| Crystal | Case | Theory | Remark | Binding energy before reaction (negative if bound) [eV] |
|---|---|---|---|---|
| hydroxylated α-Al₂O₃(0001) with 15.3 bridging OH/nm² | reaction O-AlH2(NEtMe2)* + H2O → O-AlH(OH)(NEtMe2)* + H2 (co-reactant's ligand exchange; following O-H* + AlH3(NEtMe2) → O-AlH2(NEtMe2)* + H2; the grafted Al is bonded to one O and one OH of the surface), periodic surface cell, 1.37 nm² | HSE06-D3(BJ)//r²SCAN+rVV10 | not checked against measurements | -0.66 |